Computed values

* EuLaZn₃In in P3m1: DFT (r2SCAN) (remark: without LO-TO splitting) maximum zone-center phonon frequency (no LO-TO splitting) 182 cm⁻¹
* CaBi in P6₃/mmc: DFT (LDA) atomic volume 32 Å³ per atom
* Nb₃B₄ in Immm: DFT-PBEsol electron-phonon coupling parameter 0.319, mean free path of electrons at 300 K 12.14 nm
* Pb₅Se₄Te in Immm: SCAN+rVV10 calculated lowest direct band-gap energy E_dir 0.368 eV
* Ta₄Nb₄Ni₃Pd in I4mm: DFT-PBEsol D(E) averaged from about 0.4 eV below to about 0.4 eV above E_F 0.823 states/eV per atom, formation energy referenced to the P4/nmm phases of TaNbPd and TaNbNi 10.81 meV per atom
* BeGeAs₂ in I-42d: hybrid DFT (HSE06) calculated lowest direct band-gap energy E_dir 1.713 eV
* IrRhZnSn in F-43m, on the lattice of IrRhZnGa: DFT (r2SCAN) D(E) averaged from about 0.2 eV below to about 0.2 eV above E_F 0.435 states/eV per atom, mean carrier speed at the Fermi energy 4.437 10⁵ m/s, polarization-averaged intraband plasma energy 5.374 eV, directionally averaged resistivity–mean free path product 14.01 10⁻¹⁶ Ω m²
* Mg₂Cd₂HgTe₅ in R3m, at 4.5 GPa: PET-MAD-S 1.6 (machine-learned potential) lowest optical phonon frequency at Γ (imaginary shown as negative) 15.30 cm⁻¹
* BaVBiO₆ in P312: DFT (r2SCAN) lowest optical phonon frequency at Γ (imaginary shown as negative) -69.07 cm⁻¹, mean electronic dielectric constant ε_∞ 5.222, static refractive index n(0) averaged over directions 2.285
* ZrMn₂O₆ in P-31m, at 7.5 GPa: DFT-PBEsol (remark: not the ground state; without LO-TO splitting) maximum zone-center phonon frequency (no LO-TO splitting) 787 cm⁻¹
* Cs₂MgPbTe₄ in I-42m: PET-OMat-S (machine-learned potential) elastic tensor component C44 2.24 GPa, Voigt-Reuss-Hill Poisson ratio ν_VRH 0.331, aggregate compressional wave velocity V_P 1.977 km/s, transverse sound velocity v_t of the polycrystalline aggregate 0.995 km/s, θ_D from elastic constants 95.52 K
* RuRhP in F-43m: DFT-PBEsol calculated electronic band gap 0.0 eV
* CoCuTi₂ in Imm2, on the lattice of CoCuAl2: HSE12s (remark: doubtful: it relaxed to a cell whose proportions differ from the given one's by over 8%) calculated electronic band gap 0.0 eV
* Hg4AsP7 in P1: DFT-PBEsol (remark: doubtful) orientationally averaged effective hole mass (harmonic average) 0.442 m0
* rhenium nitride tetrachloride in I4: hybrid DFT (HSE06) calculated lowest direct band-gap energy E_dir 2.090 eV
* MgZnCl₂ in C2/m: HSE03 calculated electronic band gap 1.4 eV
* TaCrSiC₃ in P3m1: TM magnetic moment 0.2 μB per atom
* Y₂SiSe in P4/mmm: DFT (r2SCAN) D(E) averaged from about 0.2 eV below to about 0.2 eV above E_F 0.180 states/eV per atom, mean carrier speed at the Fermi energy 5.687 10⁵ m/s, polarization-averaged intraband plasma energy 2.775 eV, ħω_p,ab 2.741 eV, ħω_p,c 2.841 eV, directionally averaged resistivity–mean free path product 40.94 10⁻¹⁶ Ω m²
* Ca₃AlGaAs₄ in C2: SCAN (remark: doubtful: it includes the strain energy of another functional's geometry) formation energy per atom -1.0 eV/atom
* TiTaGaC in P-3m1, +3% biaxial strain in the (0001) plane: DFT-PBEsol lowest optical phonon frequency at Γ (imaginary shown as negative) 77.52 cm⁻¹
* NiIn₂ in Fm-3m, on the lattice of PdIn2: TM magnetic moment 0.0 μB per atom
* potassium hexafluorotantalate in Fm-3m, on the lattice of TlTaF6: DFT (r2SCAN) mean electronic dielectric constant ε_∞ 1.610, static refractive index n(0) averaged over directions 1.269, birefringence (n_e − n_o) 0.000
* YScIn₆ in P4/mmm: MACE-MPA-0 (machine-learned potential) isotropic shear modulus μ (Hill approximation) 25.73 GPa, aggregate Young's modulus Y (VRH) 66.56 GPa, elastic tensor component C11 82.06 GPa, elastic tensor component C12 45.75 GPa, elastic tensor component C13 33.54 GPa, elastic tensor component C33 94.21 GPa
* W₂NiAl₃ in R-3m, -1.5% uniaxial strain along [0001]: hybrid DFT (HSE06) calculated electronic band gap 0.0 eV